Calculated properties

Calculations on the recoil ejection of H from the surface of initially clean asymmetric-dimer Si(100)-p(2×2) with HBr added to a coverage of 1.7 × 10¹⁴ cm⁻² (kick along the outward normal to the H atom, which has 1 H-Si bond to the surface and lies 0.64 Å below the highest atom, 1.18 nm² cell at 0 K, one trajectory after a recoil of 3.7 eV) with r²SCAN molecular dynamics yield a local moment μ_H (within atomic spheres, t = 2.14 fs) of 0.00 μB, a local moment μ_H (within atomic spheres, t = 4.96 fs) of 0.00 μB, a local moment μ_H (within atomic spheres, t = 9.24 fs) of 0.33 μB and a local moment μ_H (within atomic spheres, t = 15.34 fs) of 0.36 μB.